Relaxed structures from a DFT study of Zn on C's site in C (Fd-3m)

They can include metastable forms, forms that only their symmetry keeps from distorting, and reference structures, such as a clean host or a free molecule. Many lattices were held, and may come from another functional. Learned potentials proposed many of the starting structures, and made any amorphous part.

A supercell with the defect (215 C and 1 Zn atoms, charge +1, net moment 1 μB), relaxed in HSE06:
216
Lattice="0 0 10.6793 0 -10.6793 0 10.6793 0 0" pbc="T T T"
C 0.606 -10.388 0.284
C 9.189 -8.298 0.287
C 4.01 -10.236 0.443
C 7.553 -10.232 0.446
C 2.236 -8.457 0.446
C 5.78 -8.452 0.443
C 0.443 -6.666 0.447
C 4.007 -6.671 0.444
C 7.535 -6.645 0.438
C 2.228 -4.892 0.444
C 5.779 -4.889 0.443
C 9.343 -4.891 0.443
C 0.447 -3.119 0.443
C 4.011 -3.121 0.443
C 7.562 -3.117 0.445
C 2.255 -1.364 0.437
C 5.782 -1.338 0.445
C 9.348 -1.344 0.447
Zn 10.222 -9.361 1.347
C 3.122 -9.344 1.334
C 6.667 -9.344 1.335
C 4.895 -7.562 1.335
C 1.365 -7.536 1.345
C 8.426 -7.536 1.325
C 3.128 -5.771 1.335
C 6.662 -5.772 1.335
C 10.235 -5.779 1.335
C 1.337 -4.005 1.335
C 4.895 -4.005 1.335
C 8.452 -4.005 1.335
C 3.128 -2.238 1.335
C 6.661 -2.238 1.335
C 10.234 -2.23 1.335
C 1.366 -0.473 1.324
C 8.423 -0.474 1.344
C 4.895 -0.447 1.335
C 2.236 -10.233 2.223
C 5.779 -10.236 2.227
C 4.009 -8.452 2.227
C 7.553 -8.456 2.224
C 5.782 -6.671 2.225
C 9.346 -6.665 2.223
C 2.255 -6.645 2.231
C 0.447 -4.891 2.226
C 4.011 -4.889 2.226
C 7.562 -4.893 2.225
C 2.228 -3.117 2.225
C 5.778 -3.121 2.227
C 9.343 -3.119 2.227
C 7.532 -1.367 2.234
C 0.443 -1.344 2.222
C 4.007 -1.338 2.225
C 9.164 -10.41 2.405
C 0.603 -8.298 2.38
C 8.421 -9.352 3.148
C 1.366 -9.335 3.144
C 4.894 -9.344 3.117
C 3.127 -7.558 3.121
C 6.671 -7.563 3.116
C 10.244 -7.536 3.143
C 1.341 -5.773 3.12
C 4.896 -5.782 3.117
C 8.454 -5.783 3.116
C 3.117 -4.003 3.117
C 6.672 -4.007 3.117
C 10.234 -4.005 3.117
C 1.336 -2.227 3.115
C 4.892 -2.228 3.117
C 8.448 -2.238 3.122
C 6.66 -0.452 3.122
C 10.226 -0.474 3.146
C 3.118 -0.446 3.116
C 0.443 -10.232 4.016
C 4.007 -10.235 4.008
C 7.53 -10.243 4.04
C 5.781 -8.454 4.008
C 9.346 -8.456 4.016
C 2.255 -8.447 4.035
C 4.011 -6.67 4.009
C 7.565 -6.675 4.004
C 0.452 -6.645 4.034
C 2.229 -4.888 4.009
C 5.785 -4.895 4.006
C 9.344 -4.893 4.008
C 0.445 -3.117 4.007
C 4.004 -3.115 4.006
C 7.559 -3.122 4.01
C 9.335 -1.367 4.038
C 2.224 -1.334 4.004
C 5.777 -1.34 4.01
C 3.128 -9.345 4.908
C 6.659 -9.344 4.91
C 10.234 -9.345 4.902
C 1.341 -7.559 4.907
C 4.896 -7.562 4.897
C 8.453 -7.563 4.898
C 3.117 -5.782 4.897
C 6.674 -5.785 4.895
C 10.234 -5.772 4.907
C 1.337 -4.003 4.897
C 4.894 -4.005 4.896
C 8.452 -4.007 4.898
C 3.115 -2.225 4.895
C 6.672 -2.228 4.898
C 10.235 -2.238 4.908
C 8.447 -0.452 4.909
C 1.336 -0.446 4.897
C 4.892 -0.447 4.898
C 2.228 -10.235 5.787
C 5.778 -10.236 5.792
C 9.342 -10.236 5.79
C 0.447 -8.452 5.789
C 4.011 -8.453 5.791
C 7.561 -8.454 5.788
C 2.23 -6.67 5.791
C 5.785 -6.673 5.784
C 9.344 -6.672 5.787
C 0.447 -4.889 5.79
C 4.006 -4.894 5.786
C 7.563 -4.895 5.785
C 2.226 -3.115 5.784
C 5.783 -3.116 5.786
C 9.342 -3.121 5.791
C 0.445 -1.338 5.787
C 4.004 -1.337 5.784
C 7.559 -1.341 5.793
C 1.337 -9.344 6.674
C 4.895 -9.344 6.675
C 8.452 -9.344 6.675
C 3.117 -7.562 6.676
C 6.672 -7.562 6.673
C 10.234 -7.562 6.675
C 1.337 -5.782 6.676
C 4.895 -5.784 6.675
C 8.452 -5.782 6.673
C 3.116 -4.005 6.675
C 6.673 -4.005 6.675
C 10.235 -4.005 6.675
C 1.337 -2.228 6.673
C 4.894 -2.226 6.675
C 8.452 -2.228 6.677
C 3.118 -0.447 6.673
C 6.671 -0.447 6.677
C 10.234 -0.447 6.675
C 0.447 -10.236 7.56
C 4.011 -10.236 7.558
C 7.561 -10.235 7.562
C 2.228 -8.454 7.561
C 5.779 -8.452 7.559
C 9.343 -8.452 7.56
C 0.446 -6.671 7.562
C 4.005 -6.673 7.565
C 7.56 -6.67 7.558
C 2.226 -4.895 7.565
C 5.783 -4.894 7.563
C 9.343 -4.889 7.559
C 0.447 -3.121 7.559
C 4.006 -3.116 7.563
C 7.563 -3.115 7.565
C 2.23 -1.34 7.558
C 5.785 -1.337 7.565
C 9.344 -1.338 7.562
C 3.13 -9.344 8.44
C 6.662 -9.344 8.441
C 10.235 -9.344 8.448
C 8.449 -7.558 8.442
C 10.235 -5.771 8.441
C 10.235 -2.238 8.441
C 1.342 -0.451 8.441
C 1.336 -7.564 8.452
C 4.893 -7.562 8.452
C 3.115 -5.784 8.454
C 6.673 -5.782 8.452
C 1.337 -4.007 8.452
C 4.895 -4.005 8.454
C 8.453 -4.003 8.452
C 3.117 -2.227 8.452
C 6.674 -2.225 8.455
C 4.897 -0.447 8.452
C 8.454 -0.446 8.452
C 2.257 -10.24 9.312
C 5.782 -10.235 9.341
C 9.347 -10.233 9.333
C 0.444 -8.457 9.334
C 4.008 -8.454 9.341
C 7.535 -8.447 9.314
C 2.225 -6.675 9.345
C 5.778 -6.67 9.34
C 9.338 -6.645 9.314
C 0.445 -4.893 9.341
C 4.004 -4.895 9.343
C 7.56 -4.888 9.34
C 2.23 -3.121 9.34
C 5.785 -3.115 9.343
C 9.345 -3.117 9.342
C 0.453 -1.364 9.314
C 4.012 -1.34 9.34
C 7.565 -1.334 9.345
C 1.368 -9.355 10.202
C 4.895 -9.344 10.232
C 8.425 -9.335 10.204
C 3.118 -7.564 10.233
C 6.663 -7.558 10.228
C 10.224 -7.536 10.204
C 1.336 -5.783 10.234
C 4.893 -5.782 10.232
C 8.449 -5.773 10.228
C 3.117 -4.007 10.232
C 6.672 -4.003 10.232
C 10.235 -4.005 10.232
C 1.341 -2.236 10.228
C 4.896 -2.228 10.232
C 8.454 -2.227 10.234
C 3.128 -0.451 10.227
C 10.246 -0.473 10.204
C 6.672 -0.446 10.233
